Computed values

Compound	Space group	Functional	Remark	Volume [Å^3/atom]
Sc4NiCu2Ga	R-3m	GGA-PBEsol	-	17
Pt2CuAl5	Cmmm	EAM (force field)	doubtful: it relaxed to a cell whose proportions differ from the given one's by over 8%	15